| crystal | symmetry | method | ΔH$_{mix}$ relative to CaBiSe$_2$F (P4/nmm) and CaSbSe$_2$F (P4/nmm) [meV atom⁻¹] |
|---|---|---|---|
| tetragonal BiCa$_4$Sb$_3$Se$_8$F$_4$ | I4mm, #107 | r2SCAN+D3(BJ) | 2.637 |